First-principles data

- a single Rh adatom on Rh(111) with Sb in a quarter of its top layer: PBEsol (remark: the added element's arrangement is assumed) shortest interatomic distance to Rh at the equilibrium adsorption site (lowest in energy) 2.47 Å, adatom height at the lowest-energy site, relative to the outermost atom of the clean surface 1.70 Å, Bader charge at the most stable site -0.12 e, unsigned Hirshfeld spin moment of the adatom in its ground-state adsorption site 0.00 μB